Simulation summary

Compound	Symmetry	System	Functional	Remark	Result
reaction of adsorbed MoCl5 with adsorbed AlH3 to form adsorbed AlH3Cl and MoCl4 on Mo(110)	-	-	harmonic transition-state theory on r²SCAN+rVV10//rev-vdW-DF2	the same calculation in rev-vdW-DF2 missed its lab check on barriers; only an estimate, as no saddle converged	log10 of the forward rate constant in s⁻¹ at 200 °C, per site at unit coverages 6.0; log10 of the forward rate constant in s⁻¹ at 300 °C, per site at unit coverages 7.2; log10 of the forward rate constant in s⁻¹ at 400 °C, per site at unit coverages 8.0
ZnInGaO4	R3m, no. 160	calcium on the gallium site, ordered host, defect charge -1, defect density 1E20/cm³, carrier scattering of phonons omitted, direction-averaged	r²SCAN + T-matrix and Boltzmann transport	this method missed its lab check on dopants that give free carriers; the defect's scattering is probably a little low; the real, disordered material conducts heat much less well	κ_lat at 300 K with boundary scattering (L = 20 nm) 5.27 W/m-K; κ_lat at 300 K with boundary scattering (L = 100 nm) 9.15 W/m-K; κ_lat at 300 K with boundary scattering (L = 1000 nm) 15.4 W/m-K
clean Co(0001)	-	TiCl4 adsorbed, slab cell with a surface area of 0.84 nm²	r²SCAN+rVV10	-	molecular adsorption energy (negative if bound) -2.69 eV
amorphous Si3N4, surface groups: 4.3 NH2/nm² + 4.3 NH/nm²	-	reaction MoOF4 → MoOF3* + F*, slab cell with a surface area of 1.16 nm²	HSE06-D3(BJ)//r²SCAN+rVV10	r2SCAN+rVV10 missed its lab check on barriers; an electron probably moves on adsorption; its edge-sharing tetrahedra may be unusually reactive; one patch of a glass that a learned potential made; the slab has a lower form	ETS − EIS, with the adsorbed state as initial state (IS) 1.20 eV
initially bare TiN(100), after replacing 1.4 N per nm² by 3 F each	-	reaction N(surface) + 3 HF(g) → 3 F(surface) + NH3(g), A = 0.71 nm² per surface cell	RPBE//r²SCAN+rVV10	not checked against measurements	integral reaction energy at this coverage, averaged from zero coverage -2.68 eV
a Si dangling bond (backed by two C and one N) near the interface of nitrided SiO2 on 4H-SiC(11-20)	-	0.6 Å into the 4H-SiC from interface 1, total charge +1, reaction: Si-H + H on an anion → bare Si + H2	HSE06 + transition-state theory with a kT/h prefactor	one path at one site in one model; this method missed its lab check	log₁₀ of the forward reaction rate (s⁻¹) including zero-point energy at 125 °C -11.7; log₁₀ of the forward reaction rate (s⁻¹) including zero-point energy at 400 °C -1.4; log10 of the ZPE-corrected reverse rate constant in s⁻¹ at 125 °C 7.9; log10 of the ZPE-corrected reverse rate constant in s⁻¹ at 400 °C 10.2
α-cristobalite SiO2(101) with 4.9 single Si-OH groups per nm²	-	reaction O-TaCl4* + BH3 → O-TaHCl3* + BH2Cl (ligand swap with a co-reactant; following O-H* + TaCl5 → O-TaCl4* + HCl; the grafted Ta is bonded to one O and one OH of the surface), lateral cell area of 1.63 nm²	r²SCAN+rVV10	-	zero-point correction to E_ads before reaction 0.15 eV; zero-point energy correction to the reaction energy from the separated reactants to the separated products 0.01 eV
amorphous In-Ga-Zn oxide (In:Ga:Zn = 1:1:2)	-	O atom (bonded to 2 In and 2 Zn; to 2 In and 1 Zn without the defect; 2.89 Å from the defect) at an O vacancy (charge +2; the missing O was bonded to 2 In and 2 Zn; nearest metals Zn at 2.0 Å, In at 2.4 Å, In at 2.4 Å, Zn at 3.0 Å and Ga at 3.4 Å)	r2SCAN	such values missed their lab check; a learned potential made the glass; includes a lasting rearrangement of the glass	C_Q(¹⁷O) -2.22 MHz; quadrupolar asymmetry parameter ηQ 0.35
amorphous Ga2O3	-	O atom (bonded to 3 Ga at 1.80 to 2.02 Å), non-defective cell, melt-quench realization 1	HSE06 on r²SCAN geometries	such values missed their lab check; a learned potential made the glass; the sign means little, as η is near 1	C_Q(¹⁷O) 5.44 MHz
Zr5Al3C	P63/mcm	r2SCAN structure	HSE06 + Boltzmann transport with a constant mean free path	not checked against measurements	orbital MR (B ⊥ I, Bλ = 100 T nm, three-axis average) 2.4 %; orbital MR (B ⊥ I, Bλ = 1000 T nm, three-axis average) 60 %; longitudinal orbital MR ratio [ρ(B) − ρ(0)]/ρ(0) at Bℓ = 100 T nm, three-axis mean 1.4 %; longitudinal orbital MR ratio [ρ(B) − ρ(0)]/ρ(0) at Bℓ = 1000 T nm, three-axis mean 30 %
gas-phase negative ion formation via e⁻ + MoI2 → MoI + I⁻	-	-	B2GP-PLYP-D3(BJ)//ωB97X-D3(BJ)	not checked against measurements	Eth (thermochemical, 0 K) -0.25 eV
Si-doped t-Hf0.5Zr0.5O2 (P42/nmc, 6.25% Si on cation sites)	-	in-plane cell vectors of the polar phase's (001) plane scaled by 0% biaxial strain, own orientation of lowest energy, one special quasi-random Hf15Zr15Si2O64 cell	r2SCAN	the same calculation in r2SCAN+rVV10 missed its lab check; the monoclinic phase is strongly distorted; the tetragonal cell is distorted, and is tetragonal only on average	relative phase energy with the monoclinic film taken as zero 8.3 meV per formula unit
GaAs	-	lead on the gallium site, in the q = +1 charge state	r2SCAN	-	Pb displacement from the ideal lattice site 0.00 Å
silicon (110) surface, fully hydrogen-terminated with one H per top Si atom, after adsorbing 4.8 H per nm²	-	removal of one surface atom as SiH2(g), A = 1.25 nm² per surface cell	HSE06//r²SCAN+rVV10	not checked against measurements; a rebuilt layer, which a real surface needn't reach; an upper bound	energy of removal at the most favourable site found, using surface ligands where any are needed 2.52 eV
an adlayer of NH2 on Si-terminated NbSi2(10-12)	-	1.53 nm² cell	rev-vdW-DF2	the surface itself rearranges	surface work function at 13.7 adsorbates/nm² 2.19 eV; adsorbate Bader charge, averaged over the adlayer, at 13.7 adsorbates/nm² -0.76 e
Rh4Al13	C2/m, no. 12	-	RPBE//rev-vdW-DF2	-	enthalpy of formation at 298 K (harmonic approximation) -0.595 eV/atom
hydrolytic cleavage of the Ge-Ge bond of GeH2F-GeH3 in liquid water (cluster model for Ge)	-	3 additional explicit water molecules, pure water, associative mechanism	LC-ωPBE-D3(BJ)/SMD//B3LYP-D4	this method missed its lab check	ΔG(separated reactants → reactant complex) at 25 °C 23.1 kJ/mol; Gibbs energy change from the separated reactants to the first intermediate (adduct) at 25 °C 83.5 kJ/mol; relative Gibbs energy of TS2 (Ge-Ge cleavage, 25 °C, separated reactants = 0) 161.9 kJ/mol; Gibbs free energy change at 25 °C from the separated reactants to the second intermediate, with the bond broken and a new group bonded to the central atom 151.2 kJ/mol; Gibbs energy ΔG of the post-reactive complex relative to the reactants at infinite separation (25 °C) 12.5 kJ/mol
Ir(111) with a quarter monolayer of O adsorbed at fcc hollows in a (2×2) pattern	-	C atom (in C6H15O3Si; bonded to 3 H and C; 5.3 Å above the adsorbate-free surface's top heavy atom; one of 2 alike) of reacted Si(OEt)4 (split into C6H15O3Si (on Ir and O) and C2H5O (on Ir)), surface coverage 0.98 nm⁻²	r²SCAN ΔSCF on r²SCAN+rVV10 geometries	its lab check passed, but had no case like this; other products may be lower; the hole is probably overscreened in this small cell; a charge-transfer final state, so the main line may lie higher	Fermi-referenced C 1s XPS binding energy calibrated to a single measured peak 285.38 eV
clean Mo(110) vs. amorphous Ta2O5 with 4.7 OH/nm²	-	initial uptake of Mo(C6H6)2 with no inhibitor, partial pressure of the precursor: 10 Pa	transition-state theory on optB88-vdW//r²SCAN+rVV10 (no better than guessing on published processes)	r2SCAN+rVV10 missed its lab check on sticking probabilities; first steps on ideal surfaces, not a film's selectivity; one patch of a glass that a learned potential made; the limits are for a further step that takes 1 s or no time; the slab has a lower form; this approach missed its lab check on selectivity; uptake on Mo(110) may be too high; uptake on Ta2O5 may be too low	lower bound on log10 of the ratio of uptake rates, Mo(110) to Ta2O5, at 150 °C 0.0; lower bound on log10 of the ratio of uptake rates, Mo(110) to Ta2O5, at 250 °C 4.1; lower bound on log10 of the ratio of uptake rates, Mo(110) to Ta2O5, at 350 °C 4.2; upper estimate of log10 of the uptake rate on Mo(110) relative to Ta2O5 at 150 °C 4.1; upper estimate of log10 of the uptake rate on Mo(110) relative to Ta2O5 at 250 °C 6.4; upper estimate of log10 of the uptake rate on Mo(110) relative to Ta2O5 at 350 °C 8.2
second transition state in the aqueous oxidation of the Ge-Si bond of GeH2(SiH3)-SiH3 (a cluster model of SiGe) by HO2⁻	-	no further explicit waters, etchant at 1 mol/L, multistep oxidation; at this point: Ge-O forms, Ge-Si breaks and O-O breaks	B3LYP-D4/C-PCM	-	r(Ge–Si_leaving) 2.606 Å; magnitude of the imaginary vibrational frequency 401 cm^-1; forming Ge–O bond distance 2.624 Å; ∠(incoming group···central atom–leaving group) 39 °
the gas-phase ion-pair formation e⁻ + MoS2 → MoS⁺ + S⁻ + e⁻	-	-	B2GP-PLYP-D3(BJ)//ωB97X-D3(BJ)	not checked against measurements; spin-contaminated	Eth (thermochemical, 0 K) 10.32 eV
TiCpCl3 adsorbed on Si-terminated C54-TiSi2(111) precovered with 7.3 CH3 per nm²	-	lateral cell area: 1.36 nm²	RPBE//rev-vdW-DF2	the same calculation in rev-vdW-DF2 missed its lab check on clean surfaces; the surface itself rearranges; the layer rearranges into a lower form than its reference; may include a further rebuilding of the surface	adsorption energy E_ads (negative = bound) 0.29 eV; ΔΔE_ads vs. clean surface (positive = weaker binding) -0.07 eV
amorphous In-Ga-Zn-O (In:Ga:Zn = 10:1:1)	-	O atom (bonded to 4 In; 3.38 Å from the defect) at interstitial H (charge +1; as a hydroxyl; nearest metals In at 2.5 Å, In at 2.6 Å, In at 2.7 Å, In at 2.9 Å and In at 3.1 Å)	r2SCAN	such values missed their lab check; a learned potential made the glass; includes a lasting rearrangement of the glass	C_Q(¹⁷O) 0.95 MHz; quadrupolar asymmetry parameter ηQ 0.61
hydroxyl-covered monoclinic ZrO2(-111) with a bridging OH density of 4.5 × 10¹⁴ cm⁻²	-	surface O atom (bonded to 3 Zr, and to Hf of the adsorbate; 0.9 Å below the adsorbate-free surface's top heavy atom) beside the adsorbed product of the step O-H* + Hf(NMe2)4 → O-Hf(NMe2)3* + HNMe2, surface coverage 0.75 nm⁻²	r²SCAN+rVV10	the product may have lower forms	distance from O to its nearest bonded Zr neighbour 2.20 Å; longest O-Zr bond distance 2.35 Å; surface–adsorbate O–Hf bond length 2.18 Å
Si_Ni antisite 3.8 Å below the Si-terminated NiSi2(111) surface	-	-	rev-vdW-DF2	this method missed its lab check on pure metals	formation energy of substitutional Si on the Ni site, referenced to solid Si and ferromagnetic solid Ni 2.96 eV
m-HfO2	-	tin on the hafnium site	r2SCAN	this charge state isn't settled	Bader charge of the Sn atom in charge state +2 2.60 e
HfCp2Me2 adsorbed on amorphous Al2O3 with 7.2 OH per nm²	-	associative (non-dissociative) adsorption at 0.90 nm⁻²	r²SCAN+rVV10	one small patch, and a learned potential made the glass; the surface is metastable, as it has a lower form	slab deformation energy 0.06 eV; energy cost of distorting the adsorbate from its free geometry to its adsorbed geometry 0.03 eV; interaction energy (E_int) of the distorted fragments, adsorbate and surface -1.09 eV; nonlocal vdW term of the adsorption energy -0.62 eV
gaseous Rh(OH)3	-	name: trihydroxorhodium	ωB97M-V//ωB97X-D3(BJ)	-	Rh(4d) character of the hole left by vertical ionisation 75 %; Rh(5s) character of the hole left by vertical ionisation 13 %; O(2p) character of the hole left by vertical ionisation 10 %; root-mean-square radius of the orbital emptied on vertical ionisation 1.2 Å
HfSi2	Cmcm, no. 63	native silicon interstitial, lowest-energy non-dumbbell interstitial found, in an open site	r²SCAN + dilute-defect thermodynamics	not checked against measurements	effective formation energy at 300 °C in the stoichiometric crystal 3.54 eV; Arrhenius formation energy at 300 °C in Hf-rich material (0.2 at.% excess Hf) 4.17 eV; Arrhenius formation energy at 300 °C in Si-rich material (0.2 at.% excess Si) 3.23 eV
Cu2O(100) with 5.6 bridging OH/nm² (model of native copper oxide)	-	reaction C4H12NSi* + H2O → C4H13NOSi + H* at a full inhibitor layer of bis(dimethylamino)dimethylsilane (bound by SiMe2(NMe2)2 + H* → SiC4H12N* + C2H7N; 1.4 per nm²), surface cell area 1.43 nm², p = 10 Pa	transition-state theory on optB88-vdW//r²SCAN+rVV10	r2SCAN+rVV10 missed its lab check on layers' densities and losses; with estimated vibrations	log10 of the net rate per site in s⁻¹ at 150 °C, for this reaction in the absence of competing ones -13.6; log10 of the net rate per site in s⁻¹ at 250 °C, for this reaction in the absence of competing ones -10.9; log10 of the net rate per site in s⁻¹ at 350 °C, for this reaction in the absence of competing ones -9.2; log10 of the net rate per site in s⁻¹ at 450 °C, for this reaction in the absence of competing ones -7.8
amorphous In-Ga-O with In:Ga = 1:1	-	O atom (neighbours Ga at 1.95 Å (which has 3 O), In at 2.23 Å (6 O), In at 2.23 Å (6 O), In at 2.37 Å (6 O); 2.6 Å from the defect) at an O vacancy (charge 0; the missing O was bonded to 1 In and 2 Ga; nearest metals Ga at 1.7 Å, Ga at 1.7 Å, In at 2.5 Å, In at 2.9 Å and Ga at 3.2 Å), 1 eV line broadening, absolute energy scale set by the measured peak of ZnO	LAK with a full core hole on r²SCAN geometries	not checked against measurements; a learned potential made the glass	X-ray absorption cross-section σ at O K-edge peak 1 of 2 1.29 Mb; σ_peak (O K-edge, 2nd of 2 peaks) 0.70 Mb
amorphous In-Ga-Zn-O (In:Ga:Zn = 3:1:1)	-	O atom (neighbours In at 2.01 Å (which has 5 O), In at 2.08 Å (6 O), In at 2.16 Å (5 O); 2.69 Å from the defect) at an O vacancy (charge +2; the missing O was bonded to 2 In and 2 Zn; nearest metals Zn at 2.2 Å, In at 2.4 Å, In at 2.5 Å, Zn at 2.7 Å and Ga at 3.4 Å), 1 eV line broadening, absolute energy scale set by the measured peak of ZnO	LAK with a full core hole on r²SCAN geometries	not checked against measurements; a learned potential made the glass	X-ray absorption cross-section σ at O K-edge peak 1 of 4 0.76 Mb; σ_peak (O K-edge, 2nd of 4 peaks) 0.80 Mb; σ_peak (O K-edge XAS, peak 3 of 4) 0.56 Mb; photoabsorption cross-section σ at O K-edge peak 4 of 4 0.37 Mb